Computed values

Task: estimate the PET-MAD-S 1.6 (machine-learned potential) result for Pt2Mo-type MoNi2.
Answer: V/N 12.0 A^3/atom

Task: estimate the WC result for tetragonal Cu2ScN2I (I-4m2, #119).
Answer: calculated E_g 0.00 eV